At the r²SCAN molecular dynamics level, the recoil ejection of O from the surface of bare rutile TiO2 (110) slab (8.89 eV O recoil perpendicular to and away from the surface, outermost site, 2 O–Ti surface bonds, cell area 1.15 nm², 0 K, one run) shows a greatest force pulling the O back of 6.32 eV/Å, a rise of the O at the greatest force of 0.71 Å, an angle of its flight from the normal (as the O comes clear) of 1 degrees, a kinetic energy of its lateral motion (as the O comes clear) of 0.00 eV, a kinetic energy of the slab (as the O comes clear) of 1.04 eV and a largest displacement in the slab (as the O comes clear) of 0.29 Å.